At the r2SCAN+rVV10 level, a Si atom (in C2H7O2Si; bonded to O and 2 C, and to O of the surface) of the adsorbed product of the step O-SiMe2(NMe2)* + H2O2 → O-SiMe2(OOH)* + HNMe2 (earlier: SiMe2(NMe2)2 binds at O-H and loses NMe2 as HNMe2) on α-cristobalite SiO2(101) with 4.9 single silanols per nm² (coverage 0.61 per nm²) (remark: the product may have lower forms) shows an interatomic distance between bonded Si and O atoms of 1.67 Å, a minimum bond distance r_min(Si–C) of 1.84 Å, a maximum Si–C bond length of 1.85 Å, a Si–O bond length to the surface of 1.63 Å and a height above the topmost non-hydrogen atom of the adsorbate-free surface of 1.6 Å.
According to r2SCAN+rVV10, a surface Si atom (bonded to O and 3 Si; 2.6 Å below the adsorbate-free surface's top heavy atom) beside reacted H2O2 (split into 2 × OH (on Si)) on Si(100)-(2×1) slab with one OH at the same end of every dimer in a row and one H at the opposite end (adsorbed at a surface density of 0.85 × 10¹⁴ per cm²) (remark: other products may be lower) has an interatomic distance between bonded Si and O atoms of 1.66 Å, a shortest Si-Si bond distance of 2.34 Å and a length of the longest silicon–silicon bond of 2.40 Å.